DFT results

compound; space group; system; theory; remark; result
perovskite SrTiO3; -; (001) film clamped to the lattice of SrRuO3, space group Cc; DD-PBE0 on r²SCAN+rVV10 geometries; "not checked against measurements; its symmetry isn't settled"; calculated bandgap 3.46 eV
lone O adatom on free-standing phosphorene-like (puckered) monolayer GeS; -; -; rev-vdW-DF2; -; lowest-energy charge state for a mid-gap Fermi level 0.00 e
gas-phase dissociative electron attachment e⁻ + Ge(OH)(OiPr) → Ge(OiPr)⁻ + OH; -; -; B2GP-PLYP-D3(BJ)//ωB97X-D3(BJ); not checked against measurements; thermochemical reaction threshold ΔE(0 K) 3.88 eV
antiparallel bilayer of CdI2-type ZnCl2 on H-MoTe2 in AbA CbA stacking; -; site order bottom to top, uppercase = anion, coherently strained layers; optB86b-vdW; not checked against measurements; "dipole potential step (upper vacuum relative to lower vacuum) 134.7 mV; interlayer shear mode frequency in the rigid-layer approximation 13.3 cm⁻¹; rigid-layer breathing mode frequency 29.2 cm⁻¹"
a-HfO2 with an OH site density of 6.7 sites/nm²; -; tricarbonyl(2,3-dimethylbutadiene)ruthenium adsorbed, at a gas pressure of 10 Pa, in a 1.19 nm² simulation cell; transition-state theory on ωB97M-V//r²SCAN+rVV10; "not checked against measurements; one patch of a glass that a learned potential made"; log10 of the equilibrium site occupancy (fraction of sites) by the intact molecule at 250 °C, neglecting reactions -3.9
SiH(CH3)2 on the (110) surface of tungsten; -; -; rev-vdW-DF2; this method missed its lab check; formation energy w.r.t. CH4(g) + SiH4(g) + H2(g) -1.35 eV
bixbyite indium(III) oxide; Ia-3; F at an interstitial site, lowest formation energy configuration for each q; HSEsol; "the supercell may bias an open shell's anisotropy; not checked against measurements"; "(dE_f/dε_∥)_min over orientations, (001) biaxial strain, tension positive, q = 0 -118 meV/%; max. slope of formation energy vs. (001) biaxial tensile strain across orientational variants of the defect, charge 0 -53 meV/%; lowest slope of formation energy vs. tensile strain among defect orientations, uniaxial stress along [110], charge 0 -80 meV/%; strain derivative of the defect formation energy for uniaxial stress along [110] (tensile strain positive), charge state 0, maximum over defect orientations 0 meV/%"
bare molybdenum(110); -; "MoO2Cl2 adsorbed on a full inhibitor layer of trimethoxy(propyl)silane (bound by Si(nPr)(OMe)3 → SiC5H13O2* + CH2O* + ½ H2; 2.0 per nm²), less one molecule per cell,, slab cell with a surface area of 1.54 nm²"; optB88-vdW//r²SCAN+rVV10; not checked against measurements; non-dissociative adsorption energy (negative if bound) -4.97 eV
methylated amorphous SiO2 (a model of SiOCH), with 2.8 Si-CH3 and 1.4 OH per nm², carrying the product of O-H* + Ru(cymene)(chd) → O-Ru(cymene)(chd·H)*; -; H2 adsorbed, at a gas pressure of 10 Pa, in a 1.45 nm² simulation cell; transition-state theory on rev-vdW-DF2//r²SCAN+rVV10; "not checked against measurements; one patch of a glass that a learned potential made; the slab may have a lower form"; log10 of the equilibrium site occupancy (fraction of sites) by the intact molecule at 250 °C, neglecting reactions -7.8
TiB2; P6/mmm; H trapped at a vacancy of Ti, H next to 1 B; r2SCAN; -; "Bader charge on H -0.29 e; volume of the H atom's Bader basin 3.8 Å3"
silicon carbide; F-43m; γ-line for a rigid shift of 1/6[11-2] on the (111) plane, glide set, ε⊥ = −3% (tension positive), work against the corresponding fixed normal stress included; PBEsol on r²SCAN geometries; not checked against measurements; "unstable SFE with out-of-plane relaxation only 3163 mJ/m²; GSFE at full slip (normal relaxation only) 23.1 mJ/m²"
a-InGaZnO4 (cooling rate 3 K/ps); -; O atom (bonded to 1 In, 1 Ga and 1 Zn at 1.82 to 2.05 Å), non-defective cell, melt-quench realization 8; HSE06 on r²SCAN geometries; "such values missed their lab check; a learned potential made the glass"; NQCC C_Q for ¹⁷O 5.85 MHz
zincite (zinc(II) oxide); -; As atom occupying a Zn lattice site, charge +2, spin 1/2, about C3v symmetry, nucleus: Zn with 4 O at 1.94 to 2.16 Å, 3.35 Å from the atom with the most spin, mean of 3 alike; DD-PBE0 on HSE06 geometries; "this charge is never the stable one; the isotropic part lacks core polarization"; "⁶⁷Zn Fermi contact parameter a 2.19 MHz; axial hyperfine parameter b(⁶⁷Zn) (where A∥ = a + 2b) 0.25 MHz"
N on O's site in amorphous In-Ga oxide (In:Ga = 1:5); -; at an O site originally bonded to Ga at 1.84 Å, Ga at 1.90 Å, Ga at 1.98 Å; HISS; "a learned potential made the glass; not checked against measurements, and a related check on crystals missed; one site in one model; includes a lasting rearrangement of the glass"; "charge-state transition level (+/-) under the CBM 1.32 eV; charge-state transition level (+/-) referenced to the VBM 2.86 eV"
germanium-I; -; La at a substitutional site, atoms exchanged with reservoirs of the pure elements; rev-vdW-DF2 with HSE06 band edges; "an unsure finite-size correction; not converged with the cell's size; not checked against measurements"; "E_form (EF at midgap) 0.36 eV; defect charge state q (EF at midgap) 1 e"
unimolecular decomposition of VOCl(g) to VO(g) and Cl(g); -; -; r²SCAN-D4//ωB97X-D3(BJ); not checked against measurements; bond cleavage energy at 0 K 4.28 eV
CH3CH2CH3* → CH3CHCH3* + H* on Co/Si-terminated CoSi(100); -; -; harmonic transition-state theory on RPBE//rev-vdW-DF2; -; "log10(k_rev/s⁻¹) at 300 °C, per site at unit coverages 9.8; log10 of the reactive sticking probability at 300 °C -12.0"
gas-phase dissociative ionization e⁻ + GaBr3(py) → GaBr3⁺ + pyridine + 2 e⁻; -; py: pyridine; ωB97M-V//ωB97X-D3(BJ); not checked against measurements; thermochemical reaction threshold ΔE(0 K) 11.78 eV
N dangling bond (backed by three Ga) with O in place of the N near the interface of SiO2 on the polar faces of Al0.25Ga0.75N; -; distance from interface 2 1.1 Å, within Al0.25Ga0.75N, (000-1) N-face in contact with SiO2; HSE06; "one site in one model; shallow levels aren't counted"; thermodynamically stable charge state for all Fermi levels in the Al0.25Ga0.75N gap 0.00 e
HCO* → CH* + O* on Rh(111) with 7.9 × 10¹⁴ O atoms/cm² present beforehand; -; lateral cell area: 1.01 nm²; r²SCAN+rVV10//rev-vdW-DF2; "not checked against measurements; the layer rearranges into a higher form than its reference, and a lower one may exist; the search may have missed a lower arrangement of the layer; the slab's lower magnetic state isn't used"; energy of reaction with all species adsorbed separately 0.43 eV
the gas-phase dissociative ionization e⁻ + WCp2H2 → WCpH2 + Cp⁺ + 2 e⁻; -; -; r²SCAN-D4//ωB97X-D3(BJ); "not checked against measurements; a ground state's spin is unsure"; thermochemical reaction threshold ΔE(0 K) 13.50 eV
gas-phase dissociation SiMe3(NHSiMe3)⁺ → SiMe2(NHSiMe3)⁺ + CH3; -; -; ωB97M-V//ωB97X-D3(BJ); not checked against measurements; reaction energy for dissociation at 0 K 1.03 eV
HfOF2 in amorphous form; -; ligand transfer F* + SiCl4 → Cl* + SiFCl3, which hands Cl to a top Hf atom (originally bonded to 6 F), A = 1.39 nm² per surface cell; rev-vdW-DF2//r²SCAN+rVV10; "not checked against measurements; one site of one small amorphous model"; "E_ads before reaction (negative = bound) -0.43 eV; reaction energy at infinite separation of both reactants and products -0.12 eV; E(adsorbed products) − E(separated reactants) -0.43 eV; E_des(product) 0.31 eV; E_rxn for the most stable form of the surface found, isolated reactants to isolated products -0.21 eV"
N dangling bond (back-bonded to two Ga and one Al) with added H near the Al2O3/Al0.25Ga0.75N(0001) interface; -; distance from interface 2 1.3 Å, within Al0.25Ga0.75N, (000-1) N-face in contact with Al2O3; HISS; "one site in one model; shallow levels aren't counted; a lower structure may be missing"; thermodynamically stable charge state for all Fermi levels in the Al0.25Ga0.75N gap 0.00 e